Calculated properties

r²SCAN-D4//ωB97X-D3(BJ) run on gas-phase ligand-exchange reaction Ga(C2H5)3 + Si2H6 → GaH(C2H5)2 + CH3CH2SiH2SiH3 (remark: not checked against measurements) finished: ΔH_r(T = 298 K) = -11.4 kJ mol⁻¹
PBE0-D3(BJ) run on gas-phase reaction SiHMe(OEt)2 → SiH2Me(OEt) + MeCHO (remark: not checked against measurements) finished: 298 K reaction enthalpy = 179.4 kJ mol⁻¹, reaction entropy at a temperature of 298 K and a pressure of 1 bar = 173 J/(mol K)